formula; symmetry; case; theory; volume [Å³/atom]
RuSi1−xAlx (x = 0.767); No. 221; randomly substituted solid solution; DFT-r2SCAN; 13.0